Simulation summary

monoclinic hafnia, pair made of Sn on the Hf site and a H interstitial defect, spin state with total moment 1 μB for defect charge 0 and 0 μB for defect charge -1, metastable form of the defect at charge 0 by HSE06 (remark: one charge is never the lowest (negative U); it has rearranged away from the named sites; one vibration describes it poorly; the host also self-traps holes; such values missed their lab check) → full width at half maximum of the emission band at 0 K for hole capture at charge -1 0.55 eV
beta-Si3N4 (P63/m), B on Si's site next to O on N's site, on the N site with 3 Si neighbours at a mean 1.74 Å, net spin 1 μB at charge -1 and 0 μB at charge -2, in a metastable form at charge -2 by DD-r²SCAN (remark: one charge is never the lowest (negative U); the pair isn't bound at some charges; such values missed their lab check) → full width at half maximum of the emission band at 0 K for hole capture at charge -2 0.86 eV
diamond cubic silicon, pair made of a substitutional Au impurity and a substitutional S impurity, μ_tot(q = 0) = 1 μB, μ_tot(q = -1) = 0 μB by HISS (remark: such values missed their lab check) → full width at half maximum of the emission band at 0 K for hole capture at charge -1 0.12 eV
wurtzite aluminum nitride (P63mc, hexagonal), P on the Al site, μ_tot(q = -1) = 1 μB, μ_tot(q = -2) = 0 μB by r²SCAN (remark: one charge is never the lowest (negative U); such values missed their lab check) → full width at half maximum of the emission band at 0 K for hole capture at charge -2 0.53 eV
wurtzite gallium nitride, pair made of Ca on the Ga site and a missing Ga atom, spin state with total moment 1 μB for defect charge -1 and 2 μB for defect charge -2, metastable form of the defect at charge -2 by HISS (remark: one charge is never the lowest (negative U); the pair isn't bound at some charges; such values missed their lab check) → full width at half maximum of the emission band at 0 K for hole capture at charge -2 0.45 eV
4H-silicon carbide, pair made of B on the C site and a missing Si atom, Si on h and C on k, m = 1 μB at charge 0, m = 2 μB at charge -1, q = 0 in a metastable configuration by HISS (remark: the same atoms are lower as another defect; may be a broken-symmetry spin state; such values missed their lab check) → PL band width W(0 K) for electron capture by the 0 state 0.33 eV, full width at half maximum of the emission band at 0 K for hole capture at charge -1 0.34 eV
β-gallium(III) oxide (C2/m, monoclinic), pair made of C on the O site and a missing O atom, 3-fold Ga-coordinated O site (mean distance 1.91 Å) and 4-fold Ga-coordinated O site (mean distance 2.01 Å), total magnetic moment 1 μB for q = -1 and 0 μB for q = -2, metastable configuration for q = -2 by HISS (remark: one charge is never the lowest (negative U); the host also self-traps holes; such values missed their lab check) → full width at half maximum of the emission band at 0 K for hole capture at charge -2 0.51 eV